Calculated properties

* Al1 La2 O6 Sc1 [C2/m, no. 12]: DFT-PBEsol volume 11.9 Å³ per atom
* GaNbO4 [P2/c]: hybrid DFT (HSE06) theoretical smallest direct gap 4.804 eV